| formula | symmetry | case | method | density of states within about 0.2 eV of the Fermi level [states/eV per atom] |
|---|---|---|---|---|
| InGaNAs | P3m1, no. 156 | +1% equibiaxial strain in (11-20) | LDA+SOC | 0.101 |